GGA-PBEsol gives Al4SiO8 (#12) (under biaxial strain of -1.2% in the (001) plane) a hole mass (harmonic mean over directions) of 5.270 m_e, an energy relative to the unstrained cell of 3.551 meV/atom and a mean in-plane stress, positive in tension of -4.569 GPa.